Calculated properties

Crystal, Space group, Case, Method, Remark, Heat of formation [eV/atom], observed
K2Na2HfTe4, C222, -, MS0, -, -0.98, -
tetragonal LiIr2Ge2, I4/mmm, -, PBEsol, -, -0.33, -
tetragonal BaSrW2O8, I-4m2, -, WC, -, -2.70, -
KNaBa2Br6, R3, -, HSE06, -, -2.20, -
Cs3RbI4, Cmmm, -, WC, doubtful: it includes the strain energy of another functional's geometry, -1.69, -
rhombohedral Mg2Zn3Se2Te3, R3m, -, HSE06, -, -0.88, -
tetragonal Y2CoPtC, P4/mmm, -, optB88-vdW, -, -0.79, -
tetragonal Mg4ZnGa, P4/mmm, -, HSE06, -, -0.05, -
Na2SrSnI6, R3, -, r2SCAN, -, -1.46, -
hexagonal YScCSe, P63mc, -, HSE06, -, -1.35, -
Y2Ti2GeSi, P4mm, -, r2SCAN, -, -0.76, -
monoclinic Ga3AlAsSb3, Cm, -, vdW-DF-cx, doubtful: it includes the strain energy of another functional's geometry, -0.17, -
monoclinic magnesium molybdate, C2/c, -, HSE06, doubtful: it includes the strain energy of another functional's geometry, -2.25, MgMoO4 (C2/m): formation enthalpy = -329.9 kcal/mol (298 K)
rhombohedral InZn3GaSe6, R3m, -, rVV10, -, -0.55, -
trigonal LuSc5N6, P-3m1, -, BEEF-vdW, -, -1.86, -
Ti2W3C5, Amm2, -, MACE-MPA-0 (machine-learned potential), -, -0.22, -
tetragonal Ba2MgS2Cl2, I4/mmm, -, PBEsol, -, -2.12, -
hexagonal ScCuGe, P-62m, -, WC, doubtful: it includes the strain energy of another functional's geometry, -0.71, -
orthorhombic InBiO4, Cmmm, -, r2SCAN, -, -1.30, -
tetragonal TaNi2Si2, I4/mmm, -, LDA, -, -0.58, -
orthorhombic Ti2NbAl2, Amm2, -, AM05, doubtful: it includes the strain energy of another functional's geometry, -0.24, -
monoclinic InGa2Al3As4BiSb, Cm, -, rSCAN, doubtful: it includes the strain energy of another functional's geometry, -0.35, -
Cs2TeCl4IBr, I4mm, -, r2SCAN, -, -1.43, -
rhombohedral Ca2AsI, R-3m, -, PET-OMAD-S (machine-learned potential), -, -1.49, -
orthorhombic Rb2CaClI3, Immm, -, AM05, doubtful: it includes the strain energy of another functional's geometry, -1.74, -
tetragonal YCuNiB2C, I-4m2, -, PBEsol, -, -0.42, -
tetragonal CsKPdBr4, I-4m2, -, AM05, -, -1.22, -
cubic Y6InBiC2, Fm-3m, -, LDA, -, -0.67, -
trigonal RbHgBiF6, P312, -, r²SCAN+D3(BJ), doubtful: it includes the strain energy of another functional's geometry, -2.31, -
tetragonal HfTa2N, P4/nmm, -, PBEsol, -, -0.90, -
Ti2CuAl, Pmmm, -, PET-OMAD-S (machine-learned potential), -, -0.23, -
tetragonal Na2Mg2SbAs, P4mm, 1 + 1 superlattice, r²SCAN+rVV10, -, -0.70, -